Calculated properties

Q: What does RPBE ΔSCF on r2SCAN+rVV10 geometries give for a C atom (bonded to 3 H and N; one of 6 alike) of intact adsorbed HfCp(NMe2)3 on bare Cu(100) (coverage 0.99 per nm²) (remark: its lab check passed, but had no case like this)?
A: The core-level C 1s binding energy (from the Fermi level, calibrated to one measured line) is 285.73 eV.

Task: estimate the transition-state theory on r2SCAN+rVV10 result for the ligand transfer F* + Ga(CH3)3 → CH3* + GaF(CH3)2, which hands CH3 to a top Zr atom (originally bonded to 6 F) on β-ZrF₄ (1̄11) surface (1.80 nm² supercell) (remark: this method missed its lab check on barriers; a higher saddle may lie on the way; a lower path may exist; the products lie above the transition state).
Answer: log10 of the rate of crossing the barrier in s⁻¹ (from the gas at 1 Torr, per free site, 150 °C) 0.8, log10 of the rate of crossing the barrier in s⁻¹ (from the gas at 1 Torr, per free site, 250 °C) 0.5, log10 of the rate of crossing the barrier in s⁻¹ (from the gas at 1 Torr, per free site, 350 °C) 0.3, log10 of the rate constant of crossing the barrier in s⁻¹ (from the adsorbed state, 150 °C) 6.1, log10 of the rate constant of crossing the barrier in s⁻¹ (from the adsorbed state, 250 °C) 7.0 and log10 of the rate constant of crossing the barrier in s⁻¹ (from the adsorbed state, 350 °C) 7.6

Q: What does hybrid DFT (HSE06) give for W on Zr's site in monoclinic ZrO2 [P21/c] (charge -1, spin 3/2, about C1 symmetry, nucleus: O with 3 Zr at 2.09 to 2.16 Å, 2.76 Å from the atom with the most spin)?
A: The isotropic ¹⁷O hyperfine coupling a is -13.5 MHz, the axial ¹⁷O hyperfine coupling b (A∥ = a + 2b) is -1.61 MHz, the quadrupole coupling eQVzz/h of ¹⁷O is 1.60 MHz, the field-gradient asymmetry η is 0.41, the net spin on the atom (in its Voronoi cell) is 0.056 electrons and the net s spin on the atom (in its PAW sphere) is 0.004 electrons.

Task: estimate the optB88-vdW//rev-vdW-DF2 result for the dissociation of adsorbed N₂H₄ into adsorbed NH₂NH and H on Mo(321) with 1.2 preadsorbed ethylbenzene molecules per nm² (1.67 nm² cell, PhEt: ethylbenzene) (remark: the same calculation in rev-vdW-DF2 missed its lab check on clean surfaces' barriers; the clean surface's cell may differ in width).
Answer: energy of the transition state less that on the clean surface, both relative to the gas 0.06 eV

Task: estimate the HSE06 at r2SCAN's lattice result for the complex formed by a H interstitial defect and a Ca-site vacancy in calcium fluoride [Fm3̄m, No. 225] (charge -1, C2v symmetry, local vibrational mode: the 3rd highest of 4, a bend or wag of H across its bonds to F and F).
Answer: harmonic wavenumber (72-site cell, one k-point) 1236 cm-1

Q: What does DFT (r2SCAN) give for a He interstitial defect in AlTi₂C [P6₃/mmc, No. 194] (ground-state configuration, He adjacent to 2 Ti and 3 Al)?
A: The Bader charge of He is -0.15 e and the Bader volume of He is 5.8 Å³.

Task: estimate the PBEsol on HSE06 geometries result for the complex formed by Zn at the Al position and Zn at the Al position in wurtzite aluminum nitride (charge 0, spin 1, about Cs symmetry, nucleus: N with 3 Al at 1.85 to 1.89 Å and 1 Zn at 1.97 Å, 3.24 Å from the atom with the most spin, mean of 2 alike) (remark: not a gapped ground state in this method; sensitive to the k-mesh).
Answer: isotropic ¹⁴N hyperfine coupling a 0.99 MHz, axial ¹⁴N hyperfine coupling b (A∥ = a + 2b) 1.31 MHz, quadrupole coupling eQVzz/h of ¹⁴N 0.92 MHz and net spin on the atom (in its Voronoi cell) 0.075 electrons

Task: estimate the HSE06 on r2SCAN+rVV10 geometries result for antipolar Pbca-HfO₂ with 6.25% of the host cations replaced by magnesium and 3.12% of the oxygen sites left vacant to compensate (epitaxially strained to the (111) plane of the polar phase at -2% biaxial strain, in its own lowest-energy orientation, single Hf₃₀Mg₂O₆₂ SQS) (remark: not checked against measurements).
Answer: energy relative to the polar Pca21 film -21.4 meV per formula unit

Task: estimate the r2SCAN with a full core hole result for an O atom (neighbours Ga at 1.80 Å (which has 4 O), Ga at 1.96 Å (5 O), Ga at 1.98 Å (5 O)) in amorphous Ga₂O₃ (defect-free, quenched sample 7, rearranged to a lower-energy structure, broadened by 1 eV, energy axis aligned to the experimental ZnO peak) (remark: such values missed their lab check; a learned potential made the glass).
Answer: onset of the O K-edge absorption (where the cross-section reaches 0.25 Mb) 532.93 eV, centroid of the O K-edge absorption (over 528 to 548 eV) 538.82 eV, peak energy of the O K-edge absorption (1st of 2 peaks) 534.5 eV and peak energy of the O K-edge absorption (2nd of 2 peaks) 542.6 eV

Task: estimate the RPBE on r2SCAN+rVV10 geometries result for Re adatom on a free-standing 1T-HfS₂ monolayer containing a single top-layer S vacancy (remark: the same calculation in r2SCAN+rVV10 missed its lab check).
Answer: binding energy (at its deepest site, against the free atom, positive if bound) 4.05 eV, energy relative to the free atom (at the transition state for passing through) -2.13 eV, energy relative to an adatom on the pristine sheet (at its deepest site) -0.75 eV and energy relative to an adatom on the pristine sheet (at the transition state for passing through) 1.17 eV

Task: estimate the transition-state theory with Eckart tunneling on r2SCAN-D4//ωB97X-D3(BJ) result for the gas-phase proton-transfer reaction SiCl₃F + HCl → SiCl₄ + HF (remark: the same calculation in ωB97M-V missed its lab check on rates).
Answer: log10 of the rate constant in cm³ molecule⁻¹ s⁻¹ (100 °C, high-pressure limit) -35.9, log10 of the rate constant in cm³ molecule⁻¹ s⁻¹ (200 °C, high-pressure limit) -31.1, log10 of the rate constant in cm³ molecule⁻¹ s⁻¹ (300 °C, high-pressure limit) -27.9 and log10 of the rate constant in cm³ molecule⁻¹ s⁻¹ (400 °C, high-pressure limit) -25.7

Q: What does DFT (r2SCAN) give for interstitial He in ScAl [Pm-3m] (under 1 bar of He, if no compound forms) (remark: not checked against measurements)?
A: The log10 of the solubility in He atoms per host atom (100 °C) is -46.3, the log10 of the solubility in He atoms per host atom (400 °C) is -28.4 and the log10 of the solubility in He atoms per host atom (800 °C) is -20.0.

Q: What does DFT-PBEsol give for the band of the torsion of OH bonded to Si (one mode per cell) at the reacting site before the step O-HfCl3* + MeNH2 → O-HfCl2(NHMe)* + HCl (earlier: HfCl4 binds at O-H and loses Cl as HCl) on OH-terminated α-cristobalite SiO₂(101) with 4.9 single Si-OH groups per nm² (1.6 nm² surface cell) (remark: not checked against measurements)?
A: The infrared intensity (per cell, field normal to the surface) is 4.5 km/mol.

Task: estimate the r2SCAN+rVV10 result for monoclinic (P21/c) HfO2 with Sn on 6.25% of the cation sites (clamped to the polar phase's (111) plane at 0% biaxial strain, in its own lowest orientation, one quasi-random Hf30Sn2O64 cell) (remark: not checked against measurements; the monoclinic phase is strongly distorted).
Answer: energy relative to the polar Pca21 film 31.6 meV per formula unit

Task: estimate the PBEsol on HSE06 geometries result for the complex formed by Zn at the Ga position and Zn at the Ga position in α-gallium(III) nitride (defect charge 0, total spin 1, approximate point group Cs) (remark: probably depends on the cell's size).
Answer: net spin on all the Ga atoms 0.02 electrons, net spin on all the N atoms 1.87 electrons and net spin on all the Zn atoms 0.11 electrons

Task: estimate the one-shot HSE06 on r2SCAN+rVV10 orbitals and geometries result for an isolated slab with 6 metal-atom layers built from bulk ferroelectric Pca21 HfO₂ in the (010) orientation (polar axis c, 2×1 cell, bare, doped with 1 Al for Hf and 1 interstitial H per 53 Å² cell, dopants in the middle layers) (remark: not checked against measurements).
Answer: solution energy (taking up corundum and H2O and giving off monoclinic HfO2) 0.521 eV per Al

Q: What does PBEsol ΔSCF on HSE06 geometries give for an N atom (bonded to 3 Si at 1.73 to 1.77 Å; 3.2 Å from the defect's centre; 5.2 Å into the amorphous Si3N4 from the other interface) at a Si dangling bond (backed by three N) (charge -1; 5.4 Å into the amorphous Si3N4 from the interface) in a stack of atomistic model 2 of a layer of SiO₂ on top of Si₃N₄ (remark: atoms' shifts narrowly missed their lab check; one small model of the interface; the defect has rebonded away from its first site)?
A: The core-level N 1s binding-energy shift (relative to the mean line inside the amorphous Si3N4 without the defect) is 0.17 eV, the initial-state part of the N 1s shift (relative to the mean line inside the amorphous Si3N4 without the defect) is 0.24 eV and the final-state (screening) part of the N 1s shift (relative to the mean line inside the amorphous Si3N4 without the defect) is -0.07 eV.

Q: What does rev-vdW-DF2 give for an ordered monolayer of the alkyne C14H26 (R-C≡CH → RCC* + ½ H2, R = dodecyl) on bare Au(111) substrate (4.58 × 10¹⁴ molecules/cm², 1 per cell) (remark: this kind of calculation missed its lab check; such tilts were far too large; without the herringbone reconstruction)?
A: The tilt of the tails from the surface normal is 40 degrees.

Q: What does RPBE//r2SCAN+rVV10 give for the etch step (*N)2(*NH)Si(NH2) + HCl(g) + H2O(g) → (*N)2(*NH)SiCl + H2O(g) + NH3(g) (HCl replacing NH2, with H2O as the proton's relay) on β-Si3N4(0001) with 6.0 NH2 and 6.0 NH per nm² (1.50 nm² cell) (remark: r2SCAN+rVV10 missed its lab check on barriers; a higher saddle may lie on the way; the saddle covers only a later part of the step; the saddle covers only part of the step)?
A: The reverse barrier (from the adsorbed products) is 1.73 eV.

Task: estimate the LC-ωPBE-D3(BJ)/SMD//B3LYP-D4 result for cleavage of the Ti–N bond in Ti(OH)₃-NH₂ by HO₂⁻ in aqueous solution, the O-O bond of the attacking HO₂⁻ staying whole, Ti(OH)₃-NH₂ modelling oxidized Ti nitride surfaces (3 additional explicit water molecules, 1 M etchant, pathway in which the metal first binds the incoming group) (remark: this method missed its lab check; includes the metal's uptake of water; the metal may hold too few waters).
Answer: Gibbs energy of the first transition state relative to the separated reactants (Ti-O forms and 2 H transfers, 25 °C) -14.8 kJ/mol, Gibbs energy of the second transition state relative to the separated reactants (Ti-N breaks, 25 °C) -25.9 kJ/mol and Gibbs energy of the product complex relative to the separated reactants (25 °C) -68.2 kJ/mol

Q: What does r2SCAN ΔSCF give for the complex formed by F at the C position and antisite C on the Si sublattice in 4H-silicon carbide [P6₃mc, No. 186] (4H polytype, charge -3, on the Si site with 4 C at 1.89 to 1.90 Å, atom: C with 1 F at 1.42 Å and 3 Si at 1.86 to 1.87 Å, 1.4 Å from the defect) (remark: such values missed their lab check)?
A: The core-level C 1s binding-energy shift (relative to the same site in the perfect crystal) is 0.44 eV, the core-level C 1s binding-energy shift (relative to the mean over C's sites in the perfect crystal) is 0.46 eV, the initial-state part of the C 1s shift (relative to the same site in the perfect crystal) is 0.21 eV and the final-state (screening) part of the C 1s shift (relative to the same site in the perfect crystal) is 0.23 eV.

Task: estimate the RPBE on r2SCAN geometries result for vacancy-mediated migration of Mg in rhodium aluminide [Pm3̄m, No. 221] (substitutional on the Rh site, paired with a Rh vacancy, chemical potentials limited by the elemental phases or spontaneous vacancy formation, competing compounds neglected) (remark: the same calculation in r2SCAN missed its lab check; an upper bound; diffusion in real samples may be far faster).
Answer: activation energy of diffusion with equilibrium vacancies (Rh-rich) 4.72 eV and activation energy of diffusion with equilibrium vacancies (Al-rich) 3.13 eV

Task: estimate the harmonic transition-state theory on r2SCAN+rVV10//rev-vdW-DF2 result for the elementary step Ni(CO)₄* ⟶ Ni(CO)₃* + CO* on NiSi₂(111) (Si termination) precovered with 5.2 CH₃/nm² (supercell area of 1.15 nm²) (remark: the same calculation in rev-vdW-DF2 missed its lab check on clean surfaces' barriers; may be too fast, as any rise to the separated fragments isn't counted).
Answer: log10 of the forward rate constant in s⁻¹ (200 °C) 7.3, log10 of the forward rate constant in s⁻¹ (300 °C) 7.9 and log10 of the forward rate constant in s⁻¹ (400 °C) 8.3

Q: What does harmonic transition-state theory on rev-vdW-DF2 give for Ni adatom formation via Ni(CH₃CH(CH₃)NC(CH₃)NC(CH₃)CH₃)* → Ni* + CH₃CH(CH₃)NC(CH₃)NC(CH₃)CH₃* on the Al-terminated (101̄1) face of Ni₂Al₃ (remark: this method missed its lab check on barriers; the barrier may be far too high, as the top wasn't joined to the reactant; no saddle, as the path falls straight to the products)?
A: The log10 of the forward rate constant in s⁻¹ (200 °C) is 9.3, the log10 of the forward rate constant in s⁻¹ (300 °C) is 9.8, the log10 of the forward rate constant in s⁻¹ (400 °C) is 10.1 and the log10 of the backward rate constant in s⁻¹ (300 °C, per site at unit coverages) is 9.1.